TiN(111), with a full layer of O in the places of the next N, and H on one O in three, carrying the product of O-H* + MoCp2H2 → O-MoH(C5H5)2* + H2, H2 adsorbed, 0.93 nm² cell by transition-state theory on optB88-vdW//r2SCAN+rVV10 (remark: not checked against measurements; the precursor's own reaction is doubtful; the reference surface relaxed to a lower form) -> Arrhenius activation energy of molecular desorption at 250 °C 0.04 eV, log10(k_des/s⁻¹) for molecular desorption at 150 °C 12.7, log10(k_des/s⁻¹) for molecular desorption at 250 °C 12.8, log10(k_des/s⁻¹) for molecular desorption at 350 °C 12.9, log10(k_des/s⁻¹) for molecular desorption at 450 °C 12.9
amorphous MoO3 with 4.1 OH per nm² (a model of molybdenum's native oxide), reaction [C4H9O3P]H* + Ru(EtCp)2 → [C4H9O3P]Ru(EtCp)* + EtCpH (Ru(EtCp)2 = bis(ethylcyclopentadienyl)ruthenium) at a full inhibitor layer of butylphosphonic acid (bound by BuPO3H2 + OH* → PC4H10O3* + H2O; 3.4 per nm²), 1.46 nm² cell, gas at 10 Pa by transition-state theory on optB88-vdW//r2SCAN+rVV10 (remark: not checked against measurements; a structure isn't fully relaxed; its electronic state is in doubt; may be too low, as electrons probably enter the slab's coarsely sampled conduction band; one patch of a glass that a learned potential made; with estimated vibrations) -> log10(k_−1/s⁻¹) for the reverse step at 250 °C 3.4, E_a for desorption of the gaseous product (Arrhenius, 250 °C) 1.60 eV, log10 of the first-order rate constant for desorption of the gaseous product in s⁻¹ at 250 °C 2.9
pristine Cu(111), reaction RuO4 → RuO3* + O* at a full inhibitor layer of butyl(dimethylamino)dimethylsilane (bound by SiMe2(nBu)(NMe2) → SiC8H20N* + ½ H2; 1.3 per nm²), 1.48 nm² slab cell, gas phase at 10 Pa by transition-state theory on r2SCAN+rVV10 (remark: not checked against measurements; the product can fall back, so it assumes a further step that takes 1 s; with estimated vibrations) -> log10 of the site-normalized net reaction rate in s⁻¹ at 150 °C, with competing channels neglected -10.7, log10 of the site-normalized net reaction rate in s⁻¹ at 250 °C, with competing channels neglected -8.5, log10 of the site-normalized net reaction rate in s⁻¹ at 350 °C, with competing channels neglected -7.0
amorphous HfO2 with 6.7 OH per nm², reaction O-[C5H10F3Si]* + Hf(NMe2)4 → O-Hf(NMe2)3* + [C5H10F3Si]NMe2 (Hf(NMe2)4 = tetrakis(dimethylamido)hafnium) at a full inhibitor layer of (dimethylamino)dimethyl(3,3,3-trifluoropropyl)silane (bound by SiMe2(C2H4CF3)(NMe2) + H* → SiC5H10F3* + C2H7N; 1.7 per nm²), 1.19 nm² cell by optB88-vdW//r2SCAN+rVV10 (remark: not checked against measurements; an unconfirmed saddle; one patch of a glass that a learned potential made; other bonds change too) -> ΔE_TS (vs. separated reactants) 0.22 eV, activation barrier from the adsorbed state 1.27 eV
bare Mo(110), Mo(CO)6 adsorbed on a full inhibitor layer of octylphosphonic acid (bound by OctPO3H2 → PC8H18O3* + ½ H2; 5.9 per nm²), less one molecule per cell,, 1.54 nm² cell by optB88-vdW//r2SCAN+rVV10 (remark: not checked against measurements; the reference layer relaxed to a lower form) -> energy of molecular adsorption, with negative values meaning bound -0.78 eV
pristine W(110), reaction Mo(NtBu)2(NMe2)2 → Mo(NtBu)2(NMe2)* + NMe2* (Mo(NtBu)2(NMe2)2 = bis(tert-butylimido)bis(dimethylamido)molybdenum) at a full inhibitor layer of aniline (bound by aniline → C6H6N* + ½ H2; 2.7 per nm²), less one molecule per cell,, 1.48 nm² slab cell, gas phase at 10 Pa by transition-state theory on rev-vdW-DF2//r2SCAN+rVV10 (remark: not checked against measurements; an unconfirmed saddle; with estimated vibrations) -> log10 of the forward rate constant from the adsorbed state (s⁻¹) at 250 °C -0.5
OH/H-terminated Si(100)-(2×1) (one of each per dimer, all OH on the same side of the dimer row), bis(cyclopentadienyl)ruthenium adsorbed, 1.18 nm² slab cell, gas phase at 10 Pa by transition-state theory on r2SCAN+rVV10 (remark: not checked against measurements) -> log10 of the equilibrium fractional coverage by the intact molecule at 250 °C, ignoring reactions -5.2
non-crystalline Si3N4 with 4.3 surface NH2 and 4.3 surface NH per square nanometer, H2O adsorbed on a full inhibitor layer of octylphosphonic acid (bound by OctPO3H2 + NH2* → PC8H18O3* + NH3; 4.3 per nm²), 1.16 nm² slab cell, gas phase at 10 Pa by transition-state theory on ωB97M-V//r2SCAN+rVV10 (remark: r2SCAN+rVV10 missed its lab check on layers' densities and losses; one patch of a glass that a learned potential made; the slab has a lower form) -> log10 of the equilibrium fractional coverage by the intact molecule at 250 °C, ignoring reactions -10.7
hydroxylated h-La2O3(0001) with 10.0 OH nm⁻², MoO2Cl2 adsorbed on a full inhibitor layer of butanethiol (bound by BuSH + OH* → C4H9S* + H2O; 5.8 per nm²), less one molecule per cell,, simulation cell cross-section 1.20 nm² by r2SCAN+rVV10 (remark: the slab has a lower form; the surface has many forms, and lower ones may exist) -> shortest oxygen–hydrogen distance, from the molecule to an inhibitor 2.47 Å, height of the precursor's Mo relative to the undisturbed layer's topmost non-H atom 0.7 Å, q_Bader of the adsorbed molecule -0.01 e
pristine Ru(0001), reaction Al(iBu)3 → C12H26Al* + H* (by C-H scission; Al(iBu)3 = triisobutylaluminium) at a full inhibitor layer of butanethiol (bound by BuSH → C4H9S* + ½ H2; 5.7 per nm²), 1.57 nm² slab cell, gas phase at 10 Pa by transition-state theory on optB88-vdW//r2SCAN+rVV10 (remark: not checked against measurements; from a constrained structure, not a true saddle; the inhibitors move aside, over an unknown barrier; with estimated vibrations) -> Arrhenius activation energy at 250 °C, relative to the adsorbed state 3.77 eV, log10 of the forward rate constant from the adsorbed state (s⁻¹) at 250 °C -23.4, log10 of the reactive sticking probability at 250 °C -34.4
Si0.5Ge0.5(100) with Si–Ge dimers each carrying OH on the Si and H on the Ge, the OH alternating sides along the row, reaction MoF6 → MoF6* (in which the surface's Si-Ge bond parts), simulation cell cross-section 1.22 nm² by rev-vdW-DF2//r2SCAN+rVV10 (remark: r2SCAN+rVV10 missed its lab check on barriers; a spin crossing wasn't calculated; an electron probably moves on adsorption; its electronic state is in doubt; one random arrangement of the alloy; the path was followed in a higher electronic state) -> activation barrier from the adsorbed state 0.75 eV
bare TiSi2 (C54) (001), reaction Ru(C6H6)(chd) → Ru(C6H6)* + chd* (Ru(C6H6)(chd) = (benzene)(1,3-cyclohexadiene)ruthenium), simulation cell cross-section 1.57 nm² by optB88-vdW//r2SCAN+rVV10 (remark: r2SCAN+rVV10 missed its lab check on barriers; from a constrained structure, not a true saddle; the slab has a lower form) -> ΔE_TS (vs. separated reactants) -2.37 eV
amorphous SiO2 with 4.1 OH per nm², reaction C4H11O2Si* + H2O → C4H12O3Si + H* at a full inhibitor layer of butyltrihydroxysilane (bound by Si(nBu)(OH)3 + H* → SiC4H11O2* + H2O; 2.8 per nm²), 1.45 nm² cell, gas at 10 Pa by transition-state theory on ωB97M-V//r2SCAN+rVV10 (remark: r2SCAN+rVV10 missed its lab check on layers' densities and losses; one patch of a glass that a learned potential made; the slab has a lower form) -> Arrhenius activation energy at 250 °C, relative to the adsorbed state 1.73 eV, log10 of the forward rate constant from the adsorbed state (s⁻¹) at 250 °C -5.3, log10(k_−1/s⁻¹) for the reverse step at 250 °C 0.9, E_a for desorption of the gaseous product (Arrhenius, 250 °C) 1.19 eV, log10 of the first-order rate constant for desorption of the gaseous product in s⁻¹ at 250 °C 8.4, log10 of the reactive sticking probability at 250 °C -14.7
AlN(0001), with NH2 on three in four of the top Al atoms and NH3 on the rest, reaction N-H* + HfCp(NMe2)3 → N-Hf(C5H5)(NMe2)2* + HNMe2 (HfCp(NMe2)3 = (cyclopentadienyl)tris(dimethylamido)hafnium), 1.00 nm² cell by r2SCAN+rVV10 (remark: not checked against measurements; the polar slab has an unscreened field) -> reaction energy including product desorption, relative to the separated reactants -0.01 eV
wurtzite-structure (B4) CoO(0001) with 5.7 bridging OH per nm², standing in for the native oxide of cobalt, reaction O-H* + MoO2Br2 → O-MoO2Br* + HBr, simulation cell cross-section 1.40 nm² by r2SCAN+rVV10 (remark: not checked against measurements; other bonds change too) -> reaction energy including product desorption, relative to the separated reactants -1.23 eV
uncovered cubic TaN(100) in a distorted form, reaction butanal → C4H7O* + H* (by C-H scission, with the H going to the surface's N), simulation cell cross-section 1.54 nm² by RPBE//r2SCAN+rVV10 (remark: not checked against measurements; its electronic state is in doubt; the ideal slab's distortion is peculiar to this cell) -> ΔE_r for forming the adsorbed products from the non-interacting reactants 0.12 eV